Within PBEsol ΔSCF on r2SCAN geometries, a vacancy of O next to a vacancy of Si in HfSiO4 (I41/amd) (charge -2, atom: Hf with 8 O at 1.99 to 2.69 Å, 2.6 Å from the defect) (remark: such values missed their lab check, which had only other elements; the frozen core may make Hf's shifts 10 to 20% too large) is found to have a Hf 4f binding energy shift with respect to the pristine bulk of -1.49 eV.